First-principles data

| compound | symmetry | system | functional | remark | result |
|---|---|---|---|---|---|
| ordered Hf0.5Zr0.5O2 | Pc, No. 7 | Vac_O-La_Zr associate, -1 charge state, polar o-phase, Hf and Zr ordered on alternate (001) planes, O site with O–Zr = 2.04–2.16 Å (×2) and O–Hf = 2.13 Å (×1) | r2SCAN meta-GGA | such values missed their lab check, which had only other elements | initial-state Zr 3d binding-energy shift from the perfect crystal (one atom 2.8 Å from the defect's centre) -0.62 eV |
| the aqueous cleavage of the Si-N bond of Si(NHSiH3)2(NH2)-NH2 (a cluster model of silicon nitride) by two HF | - | 3 further explicit waters, etchant at 1 mol/L, its parts already together, associative path | ωB97M-V/SMD//B3LYP-D4 | this method missed its lab check; ωB97M-V's Si-N barriers are far below those from measured etch rates | gas-phase electronic part of the Gibbs energy barrier at 25 °C 52.5 kJ/mol; continuum solvation part of the Gibbs energy barrier at 25 °C 3.4 kJ/mol; zero-point part of the Gibbs energy barrier at 25 °C -14.0 kJ/mol; thermal enthalpy part of the Gibbs energy barrier at 25 °C 4.5 kJ/mol; entropic (-TΔS) part of the Gibbs energy barrier at 25 °C -12.2 kJ/mol |
| β-Si3N4 | P63/m, No. 176 | C_N, Wyckoff 2c N site on the 3-fold axis, charge state +1, off-centre C, phonon–carrier scattering neglected, nd = 1×10²⁰ cm⁻³, orientation-averaged | HSE06 (partly with r2SCAN force constants) + T-matrix and Boltzmann transport | the same calculation in r2SCAN missed its lab check on dopants that give free carriers; the defect's scattering is probably a little low; this method makes the pure crystal's conductivity far too high | lattice thermal conductivity at 300 K (with only the defect's force-constant change) 140 W/(m K) |
| BP (F-43m) with Ge on 1.56% of the P sites (6.7×10²⁰ cm⁻³) | - | periodic array of neutral dopants, at the undoped r2SCAN lattice, no spin-orbit coupling | r2SCAN meta-GGA | the same calculation in HSE06 missed its lab check | optical effective mass (undoped host with as many holes in rigid bands) 0.394 m_e; unscreened plasma energy (undoped host with as many holes in rigid bands) 1.53 eV |
| Si2N2O | - | Si recoil, sinoite, lattice a > b > c, PKA coordinated by 3 N + 1 O, 200 atoms, T = 0 K, launched ≈3° off [100], 59° off the direction to a bonded neighbour, its line missing the N atom 0.9 Å ahead by 1.5 Å, E_PKA = 51.4 eV, one trajectory | r2SCAN molecular dynamics | - | kinetic energy of the struck atom (at 36.26 fs) 2.71 eV; kinetic energy of the struck atom (at 55.27 fs) 0.20 eV; kinetic energy of the struck atom (at 83.15 fs) 1.05 eV; kinetic energy of the struck atom (at 123.01 fs) 0.25 eV; kinetic energy of the struck atom (at 184.8 fs) 0.43 eV; kinetic energy of the struck atom (at 276.53 fs) 0.01 eV |
| (111)-oriented polar orthorhombic Hf0.5Zr0.5O2 (space group Pca2_1) between short-circuited (0001)-oriented ruthenium electrodes | - | 6 cation planes thick, ordered alloy, hcp Ru strained to fit the film, single domain, polarization counted from cubic fluorite, with Ga in place of all the outermost cations and 1/2 O removed for each outermost cation at its top interface | PBEsol on r2SCAN+rVV10 geometries | not checked against measurements; an interface reacted | difference between the polarities in the two interfaces' mean electron barrier (polarized up minus down) 0.15 eV; energy difference between the polarities (polarized up minus down) -0.64 J/m² |
| N-doped m-Hf0.5Zr0.5O2 (P21/c), 3.12% of anion sites substituted, with 1.56% compensating O vacancies | - | epitaxially strained to the (001) plane of the polar phase at -2% biaxial strain, in its own lowest-energy orientation, single Hf16Zr16O61N2 SQS | DFT (PBEsol) | not checked against measurements | energy relative to the polar Pca21 film -50.6 meV per formula unit |
| O vacancy near the interface of an amorphous HfO2 layer on a WS2 monolayer | - | 2.1 Å into the amorphous HfO2 from interface 1, total charge 0, reaction: the O vacancy + H2 → 2 H on its cations | r2SCAN+rVV10 | one path at one site in one model; only H's modes are counted, with one too many at the saddle; not checked against measurements | zero-point correction to the forward barrier (with hydrogen) -0.060 eV; zero-point correction to the forward barrier (with deuterium) -0.042 eV; zero-point correction to the reverse barrier (with hydrogen) -0.004 eV; zero-point correction to the reverse barrier (with deuterium) -0.003 eV; zero-point correction to the reaction energy (with hydrogen) -0.056 eV; zero-point correction to the reaction energy (with deuterium) -0.040 eV |
| InSb (F-43m) with Si on 6.25% of the In sites (9.0×10²⁰ cm⁻³) | - | periodic array of neutral dopants, at the undoped r2SCAN+rVV10 lattice, no spin-orbit coupling | TASK on r2SCAN geometries | not checked against measurements | number of free electrons per dopant 1 |
| 2H-MoS2 | P63/mmc, No. 194 | H_i-Vac_S associate, 2H polytype, at the measured lattice, charge +1, atom: S with 3 Mo at 2.39 to 2.41 Å, 4.0 Å from the defect | r2SCAN meta-GGA | - | Bader charge of S (ground state) -0.59 e; change in the Bader charge of S (from the perfect crystal) 0.03 e |
| bare Ag(111) substrate | - | ordered monolayer of the carboxylic acid C12H24O3 (R-COOH → RCOO* + ½ H2, R = 11-hydroxyundecyl), molecules packed at 4.63 per nm², 1 to a cell | r2SCAN+rVV10 on rev-vdW-DF2 geometries | this kind of calculation missed its lab check; such changes were mostly too negative | change in work function on coating 0.12 eV |
| tetragonal GeO2 | - | vanadium replacing germanium, q = +1 | r2SCAN meta-GGA | such values missed their lab check | initial-state O 1s binding-energy shift from the perfect crystal (mean over 2 atoms 1.9 Å from the defect's centre, the lower in value of 2 sorts there) 0.59 eV; initial-state O 1s binding-energy shift from the perfect crystal (mean over 4 atoms 1.9 Å from the defect's centre, the higher in value of 2 sorts there) 0.81 eV; initial-state Ge 2p binding-energy shift from the perfect crystal (mean over 2 atoms 2.9 Å from the defect's centre) 0.48 eV; initial-state O 1s binding-energy shift from the perfect crystal (mean over 4 atoms 3.4 Å from the defect's centre, the lower in value of 2 sorts there) 0.29 eV; initial-state O 1s binding-energy shift from the perfect crystal (mean over 3 atoms 3.4 Å from the defect's centre, the higher in value of 2 sorts there) 0.39 eV |
| transition state of the gas-phase protolysis WH2Cp2 + CH3SH → WH(CH3S)Cp2 + H2 | - | along the singlet reaction coordinate | ωB97X-D3(BJ) | - | H-H distance (forming bond) 0.80 Å; H-H Mayer bond order (forming bond) 0.73 |
| diamond cubic Si | Fd-3m, No. 227 | Ga_Si-Ga_Si associate, total magnetic moment 0 μB for q = 0 and 1 μB for q = -1 | HISS | this method missed its lab check | transition level above valence band (0/-1) 0.71 eV; transition level below conduction band (0/-1) 0.71 eV |
| V_O near the HfSiO4/Si(001) interface | - | 0.4 Å into the amorphous HfSiO4 from interface 1, the upper (001) face of Si against HfSiO4, total charge 0, reaction: the O vacancy + H2 → 2 H on its cations | RPBE | one path at one site in one model; not checked against measurements | energy of the initial state relative to the neutral site alone and H2 in the gas 0.82 eV; energy of the transition state relative to the neutral site alone and H2 in the gas 1.69 eV; energy of the final state relative to the neutral site alone and H2 in the gas 0.79 eV |
| amorphous mixed oxide of indium, gallium and zinc in the atomic proportions 1:1:2 | - | 13 non-hydroxyl O atoms (those within 4 Å of the defect) at interstitial H (charge -1; as a hydroxyl; nearest metals Zn at 2.4 Å, Zn at 2.5 Å, Zn at 2.5 Å, Ga at 2.5 Å and Zn at 2.9 Å) | r2SCAN meta-GGA | not checked against measurements; a learned potential made the glass; it may ionize in a larger cell; metals trap two of the electrons, and in HSE06 such forms are almost never as stable as charge +1; without the cell's charged background, about 0.2 eV higher per unit of positive charge | mean initial-state O 1s binding-energy shift (relative to the same atoms without the defect) 0.05 eV |
| MgCl2 layer stacked antiparallel on PtSe2 in the AbC CbA configuration | - | site order bottom to top, uppercase = anion, coherently strained layers | rev-vdW-DF2 | not checked against measurements; sensitive to the choice of valence shells | energy relative to AbC AcB stacking 51.90 meV per unit cell; interlayer spacing between the facing atomic planes 3.745 Å |
| aqueous oxidation of the Si-H bond of Si(GeH3)3-H (a SiGe cluster model) by H2O2 with NH3 | - | 3 additional explicit water molecules, 1 M preassociated etchant, stepwise oxidation | ωB97M-V/C-PCM//B3LYP-D4 | this method missed its lab check; probably too high, as this functional overestimates saddles with a long O-O bond | Gibbs energy of the second transition state relative to the separated reactants (H-O forms, Si-H breaks, O-O breaks and H transfer, 25 °C) 125.6 kJ/mol |
| a-GaZnO (Ga:Zn = 2:1) | - | O atom (bonded to 2 Ga and 1 Zn at 1.83 to 1.98 Å), sample 4, generated by quenching, no defect introduced | LAK on r2SCAN geometries | such values missed their lab check; a learned potential made the glass | quadrupole coupling C_Q of ¹⁷O 4.58 MHz |
| cubic Au | Fm-3m, No. 225 | unsupported (111) film with a thickness of 0.71 nm, made, 3 atomic planes, ordered array of 6.8 N adatoms per nm² on the upper surface | RPBE on rescaled r2SCAN geometries | - | density of states at the Fermi level (per atom of the conductor) 0.512 states/(eV atom) |
| (01-12)-oriented InF3 surface | - | ligand transfer F* + AlH(CH3)2 → H* + AlF(CH3)2, which hands H to a top In atom (originally bonded to 6 F), 1.17 nm² surface cell | r2SCAN+rVV10 | - | length of the new H-In bond in the product 1.92 Å |
| m-HfO2 | - | Cr_Hf, charge state -1, 3 unpaired electrons, free-carrier scattering neglected, directionally averaged | PBEsol (partly with r2SCAN force constants) + T-matrix and Boltzmann transport | the same calculation in r2SCAN missed its lab check on dopants that give free carriers; the defect's scattering is probably a little low; leaves out scattering by the defect's spin or reorientation; the host's anharmonic force constants fit less well than usual | lattice thermal conductivity at 300 K (1e17 defects/cm³) 13.1 W/(m K); lattice thermal conductivity at 300 K (1e18 defects/cm³) 13.1 W/(m K); lattice thermal conductivity at 300 K (1e19 defects/cm³) 13.0 W/(m K); lattice thermal conductivity at 300 K (1e20 defects/cm³) 11.8 W/(m K); lattice thermal conductivity at 300 K (1e21 defects/cm³) 7.69 W/(m K) |
| reaction Al(C2H5)2Cl* → Al(C2H5)2* + Cl* on Al-terminated D023-ZrAl3(110) | - | - | optB88-vdW//rev-vdW-DF2 | the same calculation in rev-vdW-DF2 missed its lab check; a reactant or product has no intact minimum | activation barrier from the adsorbed reactant 0.14 eV; energy of the transition state relative to the gas-phase reactant -1.48 eV |
| monoclinic ZrO2 | - | Ir_Zr, total magnetic moment 4 μB for q = +3 and 3 μB for q = +2 | r2SCAN meta-GGA | the spin is unsure; one charge would lose its carrier to a band; from an extrapolated curve; such values missed their lab check | relaxation energy (charge +3, from the geometry of charge +2) 0.81 eV; Huang Rhys factor (charge +3, from the geometry of charge +2) 22 |